Within HSE06 hybrid DFT, KTaOCl4 in C2 is found to have a calculated E_gap of 4.32 eV.